At the PBEsol ΔSCF on r2SCAN+rVV10 geometries level, a surface Hf atom (bonded to 5 O, and to P of the adsorbate; 0.9 Å below the adsorbate-free surface's top heavy atom) beside intact adsorbed PH3 on clean monoclinic HfO2(001) surface (adsorbate coverage of 0.95 per nm²) (remark: its lab check passed, but had no case like this; the surface is metastable, as it has a lower form; its calibration, in a metal, may not carry over; less sure for a transition metal in a compound) shows a Hf 4f7/2 binding energy (referenced to the vacuum level of the adsorbate-free surface, calibrated to one measured line) of 21.73 eV.